Task: estimate the r2SCAN+rVV10 result for the reaction Pd* + 2 Cl* + 2 Hhfac(g) → Pd vacancy + Pd(hfac)2(g) + 2 HCl(g) at a top Pd atom (originally bonded to 4 Cl) on α-PdCl2(110) (periodic surface cell, 1.55 nm² in area) (remark: this method missed its lab check on which materials etch).
Answer: energy of the overall reaction per atom removed 3.64 eV

Q: What does rev-vdW-DF2//r2SCAN+rVV10 give for the reaction Hf* + 4 F* + CO(g) → Hf vacancy + HfF4(CO)(g) at a top Hf atom (originally bonded to 6 F; already out on the surface, 6.3 Å from its lattice site) on surface-fluorinated monoclinic HfO2(-111) (F coverage: 18.3 atoms/nm²) (reconstructed surface, 1.31 nm² cell) (remark: not checked against measurements; the surface has many rebuilt forms, and lower ones may exist; the surface is metastable, as it has a lower form)?
A: The energy of the overall reaction per atom removed is 1.73 eV.

Task: estimate the ωB97M-V//r2SCAN+rVV10 result for the reaction Zr* + 4 F* + 3 Si(CH3)3(OCH3)(g) → ZrF(OCH3)3(g) + 3 SiF(CH3)3(g) at the added Zr atom (originally bonded to 6 F) on β-ZrF4(100) slab with one ZrF4 unit added (periodic surface cell, 1.54 nm² in area) (remark: r2SCAN+rVV10 missed its lab check on which materials etch).
Answer: energy of the overall reaction per atom removed 1.78 eV